compound & theory & remark & log10(k$_{f}$/s⁻¹) at 200 °C, per site at unit coverages & log10(k$_{f}$/s⁻¹) at 300 °C, per site at unit coverages & log10(k$_{f}$/s⁻¹) at 400 °C, per site at unit coverages & log10 of the backward rate constant in site⁻¹ s⁻¹ at 300 °C and unit coverages \\
\hline
AlI$_{2}$* + CuCl* -> AlClI$_{2}$* + Cu* on Al/Cu-terminated θ CuAl$_{2}$ (101) & harmonic transition-state theory on r2SCAN+rVV10//rev-vdW-DF2 & the same calculation in rev-vdW-DF2 missed its lab check on barriers; the saddle is only one stage's, and another may be higher; DFT didn't follow the whole path & 11.9 & 12.0 & 12.1 & 9.5 \\